Simulation summary

tetragonal Sr₂Zn₄InAl₃ (P-4m2)
functional: r2SCAN meta-GGA
single-crystal elastic constant C11: 112 GPa
single-crystal elastic constant C12: 15.1 GPa
single-crystal elastic constant C13: 39.7 GPa
single-crystal elastic constant C33: 101 GPa
single-crystal elastic constant C44: 33.2 GPa
single-crystal elastic constant C66: 32.2 GPa